| compound | system | theory | remark | average ionization potential of the two surfaces [eV] | Eea averaged over the two sides [eV] | theoretical band gap (counting any surface states) [eV] |
|---|---|---|---|---|---|---|
| a free-standing (001) film of 6 cation layers cut from antipolar orthorhombic (Pbca) Hf0.5Zr0.5O2 | indexed on a 10.0 × 5.2 × 5.1 Å cell, Hf and Zr in alternate planes, with 2 × (O replaced by 2 F) on each face per 53 Å² cell | r2SCAN+rVV10 | not checked against measurements; the k-mesh can miss a band edge | 8.50 | 3.80 | 4.69 |